{"compound": "NbTaC2", "space_group": "I4_1/amd, #141", "method": "PBEsol", "mean density of states in a window of roughly ±0.2 eV centred on EF [states/eV per atom]": 0.339}
{"compound": "Mo2Cr", "space_group": "P-3m1", "system": "(0001) surface, 7.9 Å film", "method": "r2SCAN", "mean density of states in a window of roughly ±0.2 eV centred on EF [states/eV per atom]": 0.836}